First-principles data

## W on Ga's site near the interface of amorphous SiO2 on amorphous InGaZnO4, 6.1 Å into the amorphous InGaZnO4 from interface 1
TASK results
remark: one site in one model; the glass itself may hold the carrier; includes a wider rearrangement of the stack; an unsure charge correction; the same calculation in HSE06 missed its lab check
Fermi level above the amorphous InGaZnO4 VBM at which charge states +3 and +2 have equal formation energy: 2.10 eV

## an O vacancy near the interface of amorphous Al2O3 on amorphous InGaZnO4, 6.4 Å into the amorphous InGaZnO4 from interface 1, at a site bonded to 2 In + 2 Zn
HISS results
remark: one site in one model; a metastable level in HSE06; the glass itself may hold the carrier; the same calculation in HSE06 missed its lab check
Fermi level above the amorphous InGaZnO4 VBM at which charge states +1 and 0 have equal formation energy: 2.87 eV